Computed values

compound	space group	system	theory	theoretical direct band gap [eV]
Pb5ZnSe6	C2/m, No. 12	+3% uniaxial strain parallel to [001]	evGW0@PBEsol	0.910